{"compound": "tetragonal Cu2Sn4VZr", "space_group": "P4mm", "system": "fixed ZrVCu2Ge4 cell", "method": "r2SCAN", "single-crystal elastic constant C33 [GPa]": 303.7, "single-crystal elastic constant C44 [GPa]": 110.0, "Voigt-Reuss-Hill Poisson ratio ν_VRH": 0.327, "longitudinal wave velocity of the polycrystalline aggregate [km/s]": 6.240, "transverse sound velocity vt of the polycrystalline aggregate [km/s]": 3.163, "elastic Debye temperature θD [K]": 426.0}
{"compound": "trigonal Cd2Se3Zn", "space_group": "P3m1", "method": "r2SCAN", "single-crystal elastic constant C33 [GPa]": 99.13, "single-crystal elastic constant C44 [GPa]": 15.23, "Voigt-Reuss-Hill Poisson ratio ν_VRH": 0.352, "longitudinal wave velocity of the polycrystalline aggregate [km/s]": 3.810, "transverse sound velocity vt of the polycrystalline aggregate [km/s]": 1.822, "elastic Debye temperature θD [K]": 204.3}
{"compound": "tetragonal AsLa2Mg2Sb2", "space_group": "I4/mmm", "method": "HSE06", "single-crystal elastic constant C33 [GPa]": 111.1, "single-crystal elastic constant C44 [GPa]": 23.98, "Voigt-Reuss-Hill Poisson ratio ν_VRH": 0.240, "longitudinal wave velocity of the polycrystalline aggregate [km/s]": 4.339, "transverse sound velocity vt of the polycrystalline aggregate [km/s]": 2.539, "elastic Debye temperature θD [K]": 273.6}
{"compound": "tetragonal AlPbPt6", "space_group": "P4/mmm", "method": "r2SCAN", "single-crystal elastic constant C33 [GPa]": 283.0, "single-crystal elastic constant C44 [GPa]": 68.40, "Voigt-Reuss-Hill Poisson ratio ν_VRH": 0.361, "longitudinal wave velocity of the polycrystalline aggregate [km/s]": 4.034, "transverse sound velocity vt of the polycrystalline aggregate [km/s]": 1.879, "elastic Debye temperature θD [K]": 249.9}
{"compound": "Sn3S5Te", "space_group": "P31m", "method": "r2SCAN+D3(BJ)", "single-crystal elastic constant C33 [GPa]": 24.91, "single-crystal elastic constant C44 [GPa]": 8.69, "Voigt-Reuss-Hill Poisson ratio ν_VRH": 0.241}
{"compound": "Zr2Te", "space_group": "P63/mmc", "method": "PBEsol", "single-crystal elastic constant C33 [GPa]": 223.3, "single-crystal elastic constant C44 [GPa]": 72.00, "Voigt-Reuss-Hill Poisson ratio ν_VRH": 0.263, "longitudinal wave velocity of the polycrystalline aggregate [km/s]": 4.941, "transverse sound velocity vt of the polycrystalline aggregate [km/s]": 2.804, "elastic Debye temperature θD [K]": 323.8}
{"compound": "trigonal ditungsten nitride (W2N)", "space_group": "P-31m", "system": "fixed Cr2N cell", "method": "r2SCAN", "single-crystal elastic constant C33 [GPa]": 1181, "single-crystal elastic constant C44 [GPa]": 423.9, "Voigt-Reuss-Hill Poisson ratio ν_VRH": 0.369, "longitudinal wave velocity of the polycrystalline aggregate [km/s]": 7.786, "transverse sound velocity vt of the polycrystalline aggregate [km/s]": 3.551, "elastic Debye temperature θD [K]": 563.3}
{"compound": "tetragonal CdF6MgTl2", "space_group": "P4/mmm", "method": "GAM", "single-crystal elastic constant C33 [GPa]": 91.36, "single-crystal elastic constant C44 [GPa]": 21.73, "Voigt-Reuss-Hill Poisson ratio ν_VRH": 0.316, "longitudinal wave velocity of the polycrystalline aggregate [km/s]": 3.736, "transverse sound velocity vt of the polycrystalline aggregate [km/s]": 1.937, "elastic Debye temperature θD [K]": 253.2}
{"compound": "tetragonal Ge2Nb2W", "space_group": "P4/mbm", "method": "PBEsol", "single-crystal elastic constant C33 [GPa]": 276.6, "single-crystal elastic constant C44 [GPa]": 136.6, "Voigt-Reuss-Hill Poisson ratio ν_VRH": 0.285, "longitudinal wave velocity of the polycrystalline aggregate [km/s]": 5.706, "transverse sound velocity vt of the polycrystalline aggregate [km/s]": 3.127, "elastic Debye temperature θD [K]": 412.9}
{"compound": "tetragonal Au2Nb2V", "space_group": "I4/mmm", "method": "PBEsol", "single-crystal elastic constant C33 [GPa]": 259.6, "single-crystal elastic constant C44 [GPa]": 38.17, "Voigt-Reuss-Hill Poisson ratio ν_VRH": 0.387, "longitudinal wave velocity of the polycrystalline aggregate [km/s]": 4.539, "transverse sound velocity vt of the polycrystalline aggregate [km/s]": 1.948, "elastic Debye temperature θD [K]": 258.1}
{"compound": "1T-TiS2", "space_group": "P-3m1", "method": "vdW-DF2", "single-crystal elastic constant C33 [GPa]": 35.95, "single-crystal elastic constant C44 [GPa]": 7.75, "Voigt-Reuss-Hill Poisson ratio ν_VRH": 0.247}
{"compound": "WC-type zirconium monotelluride", "method": "r2SCAN", "single-crystal elastic constant C33 [GPa]": 200.3, "single-crystal elastic constant C44 [GPa]": 102.9, "Voigt-Reuss-Hill Poisson ratio ν_VRH": 0.252, "longitudinal wave velocity of the polycrystalline aggregate [km/s]": 4.889, "transverse sound velocity vt of the polycrystalline aggregate [km/s]": 2.817, "elastic Debye temperature θD [K]": 321.6}
{"compound": "hexagonal Ga2P2Sr", "space_group": "P6_3/mmc", "method": "r2SCAN", "single-crystal elastic constant C33 [GPa]": 136.4, "single-crystal elastic constant C44 [GPa]": 50.53, "Voigt-Reuss-Hill Poisson ratio ν_VRH": 0.202, "longitudinal wave velocity of the polycrystalline aggregate [km/s]": 5.606, "transverse sound velocity vt of the polycrystalline aggregate [km/s]": 3.425, "elastic Debye temperature θD [K]": 399.7}
{"compound": "tetragonal AsF5Fr2O", "space_group": "I4mm", "method": "LDA", "single-crystal elastic constant C33 [GPa]": 31.10, "single-crystal elastic constant C44 [GPa]": 7.03, "Voigt-Reuss-Hill Poisson ratio ν_VRH": 0.372, "longitudinal wave velocity of the polycrystalline aggregate [km/s]": 2.336, "transverse sound velocity vt of the polycrystalline aggregate [km/s]": 1.055, "elastic Debye temperature θD [K]": 131.2}
{"compound": "rhombohedral LiO2Ta", "space_group": "R3m", "method": "LDA", "single-crystal elastic constant C33 [GPa]": 287.6, "single-crystal elastic constant C44 [GPa]": 38.21, "Voigt-Reuss-Hill Poisson ratio ν_VRH": 0.266}
{"compound": "trigonal InNbSiTa", "space_group": "P-3m1", "method": "r2SCAN", "single-crystal elastic constant C33 [GPa]": 175.3, "single-crystal elastic constant C44 [GPa]": 114.7, "Voigt-Reuss-Hill Poisson ratio ν_VRH": 0.297, "longitudinal wave velocity of the polycrystalline aggregate [km/s]": 4.808, "transverse sound velocity vt of the polycrystalline aggregate [km/s]": 2.585, "elastic Debye temperature θD [K]": 321.1}